| Compound | Space group | Theory | Result |
|---|---|---|---|
| Ge2SeS | P21/m, No. 11 | r2SCAN+rVV10 | density 4.76 g/cm3; signed distance to the hull of all other phases (positive above) 30 meV per atom; atomisation energy per atom 3.72 eV per atom |
| titanium niobium carbide (TiNb5C5) | C2/m, No. 12 | r2SCAN meta-GGA | density 7.26 g/cm3; signed distance to the hull of all other phases (positive above) 29 meV per atom; atomisation energy per atom 7.52 eV per atom; total DOS at the Fermi energy 0.33 per eV per atom |